Calculated properties

Formula, Space group, Method, Result
CaZn₃Ge₂, C2/m, r²SCAN, ρλ along the worst axis 80.7 ×10⁻¹⁶ Ω m²
Fe₂Pd₅Au₅, C2/m, r²SCAN, absolute local spin moment on Fe including SOC 3.54 μB
K₂NiCl₄, I4/mmm, r²SCAN+U+rVV10, separation of the two highest valence bands in the VBM spin channel 0.00 eV
Ba₂Ta₂O₇, C2/m, r²SCAN, incompressibility 54 GPa
SrCuVO4(OH), P212121, r²SCAN shifted to the HSE06 gap, n(0) 1.90; electronic part of the relative permittivity (ε_el) 3.63; RI at 589 nm 1.94; static electronic birefringence 0.056; birefringence Δn at 589 nm 0.063; Abbe coefficient 33
Ca₂YAu₂, P4/mbm, r²SCAN, lightness (L*) 84; a* 1; CIE 1976 b* coordinate 3; C* value in CIELAB color space 3
YRh₅P₂, Immm, r²SCAN, ρλ along the worst axis 17.2 ×10⁻¹⁶ Ω m²
Sr₅Ge₂Si, I4/mcm, r²SCAN, bare plasma frequency ω_pl 1.18 eV; root mean square (RMS) electron velocity on the Fermi surface 2.47 ×10⁵ m/s; figure of merit ρ_0λ 91.7 ×10⁻¹⁶ Ω m²; smallest principal plasma frequency 0.56 eV; plasma frequency along the direction where it is highest 1.40 eV; ρλ along the most favorable axis 64.8 ×10⁻¹⁶ Ω m²